Simulation summary

Crystal & Case & Method & Remark & Log10 of the net rate per site in s⁻¹, ignoring competing reactions (150 °C) & Log10 of the net rate per site in s⁻¹, ignoring competing reactions (250 °C) & Log10 of the net rate per site in s⁻¹, ignoring competing reactions (350 °C) \\
\hline
monoclinic ZrO2(-111), hydroxylated (4.5 bridging OH per nm²) & reaction O-H* + Hf(NMe2)4 → O-Hf(NMe2)3* + HNMe2 (Hf(NMe2)4 = tetrakis(dimethylamido)hafnium) at a full inhibitor layer of trimethoxy(propyl)silane (bound by Si(nPr)(OMe)3 + H* → SiC5H13O2* + CH4O; 2.3 per nm²), 1.33 nm² cell, gas at 10 Pa & transition-state theory on HSE06-D3(BJ)//r2SCAN+rVV10 & not checked against measurements; from a constrained structure, not a true saddle; the final products' energy is unknown; with estimated vibrations & -46.0 & -38.8 & -33.9 \\
clean TiN(100) & reaction Ru(dmbd)(CO)3 → Ru(dmbd)(CO)2* + CO* (Ru(dmbd)(CO)3 = tricarbonyl(2,3-dimethylbutadiene)ruthenium) at a full inhibitor layer of butylphosphonic acid (bound by BuPO3H2 → PC4H10O3* + ½ H2; 5.6 per nm²), 1.78 nm² cell, gas at 10 Pa & transition-state theory on r2SCAN+rVV10 & not checked against measurements; a surface atom is drawn up, over an unknown barrier; from a constrained structure, not a true saddle; its electronic state is in doubt; the final products' energy is unknown; with estimated vibrations & -126.4 & -102.8 & -86.7 \\